Formula  Symmetry  Case  experiment  Method  Remark  Result
trigonal PtSeTe  P3m1  In-for-Pt substitution (In(Pt)), 1 of 9 replaced  -  r²SCAN  -  density of states within about 0.4 eV of the Fermi level 0.203 states/eV per atom
PbGeSi14  P-42m  neutral Li interstitial, 32-atom cell  -  GFN1-xTB (tight binding)  -  theoretical gap between filled and empty levels 0.000 eV
chalcopyrite CuInTe2  -  (110) surface, 4.5 Å slab  -  GGA-PBE  -  electron affinity 3.89 eV
ZrVSi  P4/nmm  (100) surface, 9.2 Å film  -  GGA-PBE  -  density of states within about 0.2 eV of the Fermi level 0.875 states/eV per atom
antiperovskite CTlY3  -  neutral Y-on-Tl antisite (Y(Tl)), pure-element reservoirs, 40-atom supercell  -  DFT-LDA  doubtful: it includes the strain energy of another functional's geometry  formation energy 3.53 eV
AuMg3  -  (0001) slab, thickness ~8 Å, Hg replacing the outermost Mg atoms  -  GGA-PBEsol  -  mean distance to the nearest neighbour 2.738 Å; height between the outermost atoms 7.298 Å; distance from a replaced site to the nearest atom of the rest of the film 2.858 Å
monoclinic LaSi4Ti3  Pm  neutral vacancy on the Si sublattice (V(Si)) (site 2 of 4), pure-element reservoirs, 32-atom supercell  -  DFT-LDA  -  formation energy 1.11 eV
monoclinic NbO10Ta2V  Pm  N-for-O substitution (N(O)) (site 9 of 10), 10% N doping  -  GGA-PBEsol  doubtful  net spin moment of the cell 0.143 μB; largest spin moment on one atom 0.076 μB
HfSnGe2Si2N8  Pm  -  -  PET-MAD-S 1.6 (machine-learned potential)  doubtful: the cell and its end members may not have kept one structure  energy of mixing from SnGeSiN4 and HfGeSiN4 in the P21/m structure 2.859 meV/atom
orthorhombic Li2O3Si  Cmc2_1  (110) surface, 4.6 Å slab  -  HSE06@PBE  -  theoretical band gap 5.80 eV
MnSe2  -  (001) slab, thickness ~9 Å, Te replacing the outermost Se atoms  -  GGA-PBE  -  work function 4.41 eV
defect chalcopyrite Ga2S4Zn  I-4  N-for-S substitution (N(S)), 1 of 20 replaced  -  DFT-LDA  -  theoretical widest gap near the Fermi level 1.998 eV; theoretical gap between filled and empty levels 0.208 eV
rhombohedral BiSb  R3m  (11-20) surface, 4.4 Å slab  -  LAK  -  ionization potential 4.31 eV
tetragonal ordered Ge0.5Si0.5O2  I4_1md  (110) surface, 4.3 Å slab  -  GGA-PBEsol  -  ionization potential 8.69 eV
IrPt4  I4/m  Ga substituting for Pt, 6.25% Ga  -  rev-vdW-DF2  -  density of states within about 0.4 eV of the Fermi level 1.276 states/eV per atom
orthorhombic B2Ta  Cmmm  -  B2Ta (P6/mmm): density 12.58 g/cm³  GGA-PBEsol  -  density 12.39 g/cm³; mean distance to the nearest neighbour 1.994 Å; mean distance from Ta to its 12 nearest neighbours 2.425 Å